Computed values

crystal, symmetry, system, functional, remark, result, experimental value
Ga2S2Se, No. 109, "substitutional Hg impurity at the Ga site (HgGa), 1-in-12 replacement", r2SCAN+D3(BJ), doubtful: it includes the strain energy of another functional's geometry, substitution energy 2.61 eV, -
BaCaZn2Ge2, No. 164, -, LDA, -, density of states within about 0.4 eV of the Fermi level 0.259 states/eV per atom, -
Pd2CuIn, No. 156, -, SOGGA, -, density of states within about 0.4 eV of the Fermi level 0.607 states/eV per atom, -
InB4P5, No. 8, "neutral native P interstitial (P_i), calculated in a cell of 30 atoms", HISS, -, density of states within about 0.4 eV of the Fermi level 0.045 states/eV per atom, -
hexagonal USi2(11-20) surface, -, 10.0 Å thick film, PBEsol+SOC, doubtful, density of states within about 0.2 eV of the Fermi level 2.035 states/eV per atom, -
WTi2VC4, P-1, -, r2SCAN, -, lattice constant a 3.026 Å; lattice constant b 5.235 Å; lattice constant c 5.273 Å, -
SrHOBr, No. 186, -, PBE0, -, calculated widest gap near the Fermi level 6.387 eV; calculated gap between filled and empty levels 6.387 eV, -
Co3AuSn2, P-3m1, "(10-10) surface, 3.7 Å film", r2SCAN+rVV10, doubtful: it includes the strain energy of another functional's geometry, surface energy 1.12 J/m², -
Ti2NbB4, No. 71, "substitutional Ta impurity at the Nb site (TaNb), 1-in-5 replacement", PBEsol, -, density of states within about 0.4 eV of the Fermi level 0.318 states/eV per atom, -
ScAlO3 perovskite, No. 62, "substitutional Se impurity at the O site (SeO) (site 2 of 2), 1-in-24 replacement", HSE06, -, substitution energy 7.54 eV, -
Cu2GeS3(100) surface, No. 44, 7.5 Å thick film, r2SCAN, -, electron affinity 4.96 eV, -
CdZn3STe3, No. 8, -, Stillinger-Weber (force field), -, volume 27.5 Å³ per atom, -
Na2ScCrSe4, No. 10, "neutral Na vacancy (VNa) (site 1 of 2), calculated in a cell of 32 atoms", HSE06, "doubtful: the moment doesn't fit the electron count, so bands are partly filled on this k-mesh", calculated widest gap near the Fermi level 1.301 eV; calculated gap between filled and empty levels 0.000 eV; net spin moment of the cell 12 μB; largest spin moment on one atom 3.188 μB, -
ZrPtCuAl, No. 216, "neutral Cu vacancy (VCu), 32 atoms per supercell, pure elements as reference", mBEEF, -, defect formation energy 0.11 eV, -
FePt3, No. 123, "substitutional W impurity at the Fe site (WFe), 1-in-8 replacement", PET-OMat-S (machine-learned potential), -, substitution energy -0.31 eV, -
ThCr2Si2-type GdIr2Si2(100) surface, -, 8.1 Å thick film, v2-sregTM, not the ground state, net moment 1.43 μB per atom, -
Y2Cu4SnGe3, C222, -, PBEsol, -, density of states within about 0.4 eV of the Fermi level 0.328 states/eV per atom, -
Sc4Rh3Cu, No. 123, -, r2SCAN, -, density of states within about 0.4 eV of the Fermi level 0.452 states/eV per atom, -
Al2V2O7(001) surface, No. 15, 4.8 Å thick film, LDA+U, -, largest spin moment on one atom 1.010 μB, -
Ba2N, R-3m, "(10-11) surface, 6.7 Å film", HSE06, doubtful: it includes the strain energy of another functional's geometry, surface energy 0.23 J/m², -
MnNiF6(11-20) surface, No. 148, 4.9 Å thick film, r2SCAN+rVV10, -, net moment 0.62 μB per atom, -
Cu3Ga3Se2Te4, No. 9, "neutral Te antisite on the Se site (TeSe) (site 2 of 2), calculated in a cell of 24 atoms", r2SCAN, -, mean outward shift of the defect site's first shell of neighbours 0.128 Å; largest shift of a host atom 0.186 Å, -
Pd2AuAgSn4, P-3m1, "neutral C interstitial, 32-atom cell, from the pure elements", r2SCAN+SOC, doubtful: it includes the strain energy of another functional's geometry, defect formation energy 3.79 eV, -
corundum-type In2O3(11-20) surface, -, 8.3 Å thick film, r2SCAN+rVV10, -, electron affinity 5.73 eV, In2O3 (Ia-3): electron affinity 4.5 eV